First-principles data

When NbCoCu (space group Imma) is calculated with DFT-LDA, the magnetic moment per atom is 0.00 μB per atom.
When monoclinic Hf$_{2}$VN$_{3}$ (space group P2/m, No. 10) is calculated with HSE, the magnetic moment per atom is 0.39 μB per atom.
We ran PBE+D3(BJ) on Mo2V2S7Se (space group Pm) and found that its magnetic moment per atom is 0.12 μB per atom.
We ran GGA-PBEsol on orthorhombic Fe$_{3}$Co$_{4}$PtPd$_{4}$ (space group Pmm2, No. 25) and found that its magnetic moment per atom is 1.43 μB per atom.